Compound	Case	Theory	Remark	Result
MoO₂Br₂* dissociation to MoO₂Br* + Br* on Si/Mo(110) with 10.7 Si atoms/nm²	1.12 nm² surface supercell	optB88-vdW//rev-vdW-DF2	the same calculation in rev-vdW-DF2 missed its lab check on clean surfaces' barriers; an adsorbed state may be short-lived; no saddle, as the path falls straight to the products; the top lies below the separated reactants or products	energy of the proposed path's top above the adsorbed reactant -0.05 eV
Ti(NH)Cl(ad) → Ti(HCl)N(ad) on TiN(100) (N/Ti-terminated)	-	optB88-vdW//rev-vdW-DF2	the same calculation in rev-vdW-DF2 missed its lab check; probably too high; no saddle, and the path may rise further; a reactant or product has no intact minimum	energy of the proposed path's top above the adsorbed reactant 3.01 eV
CH₃NC(CH₂)NCH₃* → CH₃NCNCH₃* + CH₂* on Si-terminated CoSi₂(111)	-	optB88-vdW//rev-vdW-DF2	the same calculation in rev-vdW-DF2 missed its lab check; no saddle, as the path falls straight to the products	energy of the proposed path's top above the adsorbed reactant 1.22 eV
SiBr₂I₂(a) → SiBrI₂(a) + Br(a) on the Si-terminated (110) face of Mo₃Si	-	RPBE//rev-vdW-DF2	no saddle, and the path may rise further	energy of the proposed path's top above the adsorbed reactant 0.20 eV; energy of the proposed path's top relative to the gas-phase reactant -0.56 eV
the reaction AlH3(N(CH3)3)* → AlH3* + N(CH3)3* on Ru(0001) precovered with 13.8 Al per nm²	1.02 nm² cell	RPBE//rev-vdW-DF2	an adsorbed state may be short-lived; the surface itself rearranges; no saddle, as the path falls straight to the products	energy of the proposed path's top above the adsorbed reactant 0.15 eV
Rh(PF₃)₄(ads) → Rh(PF₃)₃(ads) + PF₃(ads) on RhSi(011) with Si termination, MnP structure type, axes b < a < c	-	r²SCAN+rVV10//rev-vdW-DF2	the same calculation in rev-vdW-DF2 missed its lab check; no saddle, as the path falls straight to the products	energy of the proposed path's top above the adsorbed reactant 0.05 eV
the reaction OOH* → OH* + O* on Ir(111)	-	optB88-vdW//rev-vdW-DF2	the same calculation in rev-vdW-DF2 missed its lab check; no saddle was found on the path	energy of the proposed path's top above the adsorbed reactant 0.00 eV
the reaction SiH2* → SiH* + H* on Si-terminated IrSi(011) (axes b < a < c)	-	r²SCAN+rVV10//rev-vdW-DF2	the same calculation in rev-vdW-DF2 missed its lab check; no saddle, as the path falls straight to the products	energy of the proposed path's top above the adsorbed reactant 0.35 eV